First-principles data

crystal; symmetry; theory; remark; result
NiMnO2(OH); Cmc21; r2SCAN, with HSE06's ε∞; -; highest zone-centre phonon wavenumber with the longitudinal-optical (LO) correction 3037 1/cm
monoclinic W₂Rb₂O₇; P2₁/c; ensemble Monte Carlo (on r2SCAN's valleys corrected by HSE06); with imaginary phonons left out; "Monte Carlo electron mobility along the field 9 cm²/(V s); average electron energy at 300 kV/cm 0.043 eV; electron v_avg from x = 0 to 50 nm under an applied field of 300 kV/cm 0.233 10⁷ cm/s; electron vd (300 kV/cm) 0.23 10⁷ cm/s"